DFT results

r2SCAN with half a core hole predicts that an O atom (neighbours Zn at 1.99 Å (which has 4 O), In at 2.09 Å (5 O), In at 2.18 Å (6 O)) in indium zinc oxide (amorphous, 1 In per 2 Zn) (melt-quench model no. 1, without defects, 1 eV smearing, energy calibration from the experimental ZnO peak position) (remark: such values missed their lab check; a learned potential made the glass) has an O K-edge XANES onset energy at σ = 0.25 Mb of 531.05 eV, an absorption-weighted mean photon energy ⟨E⟩ at the O K edge from 528 to 548 eV of 538.25 eV, an O K-edge XAS peak position (1st of 3 peaks) of 534.6 eV, a position of the 2nd of 3 oxygen K-edge absorption peaks of 538.7 eV and an O K-edge XANES peak position (peak 3 of 3) of 546.2 eV.
r2SCAN with a full core hole predicts that an O atom (neighbours Ga at 1.83 Å (which has 4 O), Ga at 1.87 Å (4 O), In at 2.21 Å (6 O)) in amorphous In-Ga-Zn oxide (In:Ga:Zn = 1:4:1) (defect-free, quenched sample 4, 1 eV broadening, energy scale calibrated to ZnO's measured peak) (remark: such values missed their lab check; a learned potential made the glass) has an O K-edge XANES onset energy at σ = 0.25 Mb of 532.63 eV, an absorption-weighted mean photon energy ⟨E⟩ at the O K edge from 528 to 548 eV of 538.55 eV, an O K-edge XAS peak position (1st of 3 peaks) of 533.7 eV, a position of the 2nd of 3 oxygen K-edge absorption peaks of 536.2 eV and an O K-edge XANES peak position (peak 3 of 3) of 538.0 eV.
r2SCAN with half a core hole predicts that an O atom (neighbours Ga at 1.81 Å (which has 4 O), Ga at 1.85 Å (4 O), Zn at 1.99 Å (4 O)) in amorphous Ga-Zn oxide (Ga:Zn = 5:1) (defect-free, quenched sample 2, 1 eV broadening, energy scale calibrated to ZnO's measured peak) (remark: such values missed their lab check; a learned potential made the glass) has an O K-edge XANES onset energy at σ = 0.25 Mb of 532.70 eV, an absorption-weighted mean photon energy ⟨E⟩ at the O K edge from 528 to 548 eV of 539.28 eV, an O K-edge XAS peak position (1st of 4 peaks) of 534.7 eV, a position of the 2nd of 4 oxygen K-edge absorption peaks of 537.0 eV, an O K-edge XANES peak position (peak 3 of 4) of 539.2 eV and an O K-edge NEXAFS peak position (4th of 4) of 542.6 eV.
r2SCAN with a full core hole predicts that an O atom (of a hydroxyl; neighbours In at 2.19 Å (which has 5 O), In at 2.21 Å (6 O); H at 0.972 Å; 0.97 Å from the defect) at interstitial H (charge +1; as a hydroxyl; nearest metals In at 2.4 Å, In at 2.6 Å, Ga at 2.8 Å, In at 2.8 Å and In at 3.0 Å) in indium gallium oxide (amorphous, 3 In per 1 Ga) (broadening width 1 eV, energies corrected to reproduce the experimental peak in ZnO) (remark: such values missed their lab check; a learned potential made the glass; includes a lasting rearrangement of the glass) has an O K-edge XANES onset energy at σ = 0.25 Mb of 533.10 eV, an absorption-weighted mean photon energy ⟨E⟩ at the O K edge from 528 to 548 eV of 539.07 eV, an O K-edge XAS peak position (1st of 2 peaks) of 535.4 eV and a position of the 2nd of 2 oxygen K-edge absorption peaks of 538.2 eV.
r2SCAN with a full core hole predicts that an O atom (neighbours Zn at 1.98 Å (which has 5 O), Zn at 1.99 Å (4 O), Zn at 2.04 Å (4 O), In at 2.05 Å (5 O)) in low-density a-InGaZnO<sub>4</sub> (ρ = 5.53 g/cm³) (melt-quench model no. 8, without defects, 1 eV smearing, energy calibration from the experimental ZnO peak position) (remark: such values missed their lab check; a learned potential made the glass) has an O K-edge XANES onset energy at σ = 0.25 Mb of 531.45 eV, an absorption-weighted mean photon energy ⟨E⟩ at the O K edge from 528 to 548 eV of 538.53 eV, an O K-edge XAS peak position (1st of 4 peaks) of 535.0 eV, a position of the 2nd of 4 oxygen K-edge absorption peaks of 536.7 eV, an O K-edge XANES peak position (peak 3 of 4) of 538.5 eV and an O K-edge NEXAFS peak position (4th of 4) of 544.5 eV.
LAK with a full core hole on r2SCAN geometries predicts that an O atom (neighbours Ga at 1.81 Å (which has 4 O), Zn at 1.96 Å (4 O), In at 2.02 Å (5 O)) in amorphous In-Ga-Zn oxide (In:Ga:Zn = 1:1:2) (defect-free, quenched sample 8, 1 eV broadening, energy scale calibrated to ZnO's measured peak) (remark: such values missed their lab check; a learned potential made the glass) has an O K-edge XANES onset energy at σ = 0.25 Mb of 531.84 eV, an absorption-weighted mean photon energy ⟨E⟩ at the O K edge from 528 to 548 eV of 538.51 eV and an O K-edge NEXAFS peak energy (sole peak) of 535.9 eV.
r2SCAN with half a core hole gives an O atom (of a hydroxyl; neighbours Ga at 1.88 Å (which has 4 O), Zn at 2.00 Å (5 O); H at 0.966 Å; 0.97 Å from the defect) at interstitial H (charge +1; as a hydroxyl; nearest metals Ga at 2.4 Å, Zn at 2.4 Å, Ga at 3.0 Å, Zn at 3.1 Å and Zn at 3.5 Å) in gallium zinc oxide (amorphous, 1 Ga per 1 Zn) (broadening width 1 eV, energies corrected to reproduce the experimental peak in ZnO) (remark: such values missed their lab check; a learned potential made the glass) an O K-edge XANES onset energy at σ = 0.25 Mb of 534.25 eV, an absorption-weighted mean photon energy ⟨E⟩ at the O K edge from 528 to 548 eV of 540.13 eV, an O K-edge XAS peak position (1st of 2 peaks) of 537.3 eV and a position of the 2nd of 2 oxygen K-edge absorption peaks of 542.3 eV.
LAK with a full core hole on r2SCAN geometries gives an O atom (neighbours Zn at 1.95 Å (which has 4 O), Zn at 1.96 Å (4 O), Zn at 2.00 Å (4 O), Ga at 2.11 Å (5 O)) in amorphous Ga-Zn oxide (Ga:Zn = 1:5) (defect-free, quenched sample 3, 1 eV broadening, energy scale calibrated to ZnO's measured peak) (remark: such values missed their lab check; a learned potential made the glass) an O K-edge XANES onset energy at σ = 0.25 Mb of 531.99 eV, an absorption-weighted mean photon energy ⟨E⟩ at the O K edge from 528 to 548 eV of 538.56 eV, an O K-edge XAS peak position (1st of 2 peaks) of 534.2 eV and a position of the 2nd of 2 oxygen K-edge absorption peaks of 544.1 eV.